* Na₃TeF in Pm-3m, no. 221, +0.5% biaxial strain in the (001) plane: revTPSS elastic strain energy -0.182 meV per atom, ⟨σ_∥⟩ (tension positive) 0.341 GPa
* PdTe2 in P-3m1, +1.5% shear strain between [0001] and [1-100]: MACE-MPA-0 (machine-learned potential) elastic strain energy 0.309 meV per atom, shear stress component 0.248 GPa
* Co₃RuNi₄Si₄ in P-1, no. 2, +2% biaxial strain in the (100) plane: MACE-MPA-0 (machine-learned potential) elastic strain energy 8.661 meV per atom, ⟨σ_∥⟩ (tension positive) 6.056 GPa
* MgZn2O3 in P-3m1, -0.8% biaxial strain in the (0001) plane: GGA-PBEsol elastic strain energy 1.436 meV per atom, ⟨σ_∥⟩ (tension positive) -2.818 GPa
* kotulskite (PdTe), +2.25% shear strain between [1-100] and [0001]: SevenNet-0 (machine-learned potential) elastic strain energy 0.377 meV per atom, shear stress component 0.236 GPa
* orthorhombic SiS₂, +1% uniaxial strain along [001]: r2SCAN+D3(BJ) elastic strain energy 0.940 meV per atom, uniaxial stress (tension positive) 1.332 GPa
* La₂CdPtO₆ in R-3, no. 148, +2.4% uniaxial strain along [1-100]: PET-OMAD-S+D3(BJ) (machine-learned potential) elastic strain energy 1.838 meV per atom, uniaxial stress (tension positive) 2.376 GPa
* BiSeI in P2₁/m, no. 11, +1% biaxial strain in the (100) plane, other dimensions held: r2SCAN+D3(BJ) elastic strain energy 1.141 meV per atom, ⟨σ_∥⟩ (tension positive) 0.529 GPa